When Ba3SrBiO6 in No. 148 is calculated with r2SCAN meta-GGA, the highest polar longitudinal frequency is 497 cm-1.

We ran r2SCAN meta-GGA on Hf2FePtSb2 in No. 122 and found that its mean on site force constant (Hf) is 202 N/m, its mean on site force constant (Fe) is 193 N/m, its mean on site force constant (Pt) is 198 N/m and its mean on site force constant (Sb) is 190 N/m.

When Fe15Ni in No. 221 is calculated with r2SCAN meta-GGA, the rms displacement along one axis at 0 K (Fe) is 0.039 Å and the rms displacement along one axis at 0 K (Ni) is 0.039 Å.

When Sr2GeSe2S2 in Ama2 (at 600 K) is calculated with r²SCAN+rVV10, the frequency below which heat is carried in 100 nm grains (50%) is 38 cm-1 and the frequency below which heat is carried in 100 nm grains (90%) is 114 cm-1.

When HfZrSeS5 in No. 6 is calculated with r²SCAN and r²SCAN+rVV10 (remark: signs depend on the cell's orientation), the Pockels coefficient (r11) is 7.09 pm/V, the Pockels coefficient (r33) is 1.35 pm/V, the Pockels coefficient (r21) is 0.66 pm/V, the Pockels coefficient (r62) is 0.64 pm/V, the Pockels coefficient (r51) is -0.57 pm/V and the Pockels coefficient (r13) is -0.55 pm/V.

When YNi(SO4)(OH)3 in No. 62 is calculated with HSE06 hybrid DFT, the electronic permittivity is 2.87, the refractive index is 1.69, the birefringence is 0.017, the reflectance below the gap is 0.066 and the electronic polarisability is 11.9 Å³ per formula unit.

When La(CN2)F in No. 63 is calculated with r2SCAN meta-GGA, the mean longitudinal polar phonon is 50 meV.

We ran r²SCAN with spin–orbit coupling on beta-gallium selenide in No. 194 and found that its undoped Seebeck coefficient with scattering by density of states (900 K) is 301 μV/K.